r²SCAN+rVV10 predicts that a rocksalt (RS) Zn0.67Mg0.33O supercell with 8.33 substitutional Li atoms per 100 cation sites and 4.17 compensating vacancies per 100 O sites (no applied stress, one SQS realization with cell contents Zn28Mg16Li4O46) has an average Bader charge of Zn of 1.30 e, an average Bader charge of Mg of 1.75 e, an average Bader charge of Li of 0.90 e and an average Bader charge of O of -1.48 e. r²SCAN+rVV10 predicts that ZnO, layered hexagonal, buckling suppressed by constraint, Be dopant on 8.33% of cation sites (wz (0001) in-plane lattice, ε_∥ = +1%, 1 SQS, Zn44Be4O48) has an average Bader charge of Zn of 1.31 e, an average Bader charge of Be of 1.76 e and an average Bader charge of O of -1.34 e.